## AgAl (R-3m), -1% uniaxial strain along [1-100]
DFT-PBEsol results
calculated band gap: 0.0 eV

## cristobalite-type BAsO$_4$ (I$\bar{4}$)
HSE06@PBE results
calculated band gap: 6.5 eV